formula  system  theory  remark  result
amorphous InGaZnO4 (cooled at 3 K/ps)  interstitial H (charge 0; as H on metal; nearest metals Zn at 1.8 Å, Ga at 2.2 Å, Zn at 2.4 Å, Zn at 2.6 Å and Ga at 2.7 Å)  HSE06  not checked against measurements; a learned potential made the glass  energy relative to the mean of the two neighbouring charge states, positive if this form is never stable, counting only the hydride at -1 2.01 eV
non-crystalline Ga-Zn oxide of metal composition Ga:Zn = 5:1  O vacancy (charge +1; the missing O was bonded to 2 Ga and 2 Zn; nearest metals Ga at 1.8 Å, Zn at 2.0 Å, Zn at 2.2 Å, Ga at 2.3 Å and Ga at 3.2 Å)  HSE06  not checked against measurements; a learned potential made the glass  energy relative to the average of the two neighboring charge states (positive if this form is never stable) 0.96 eV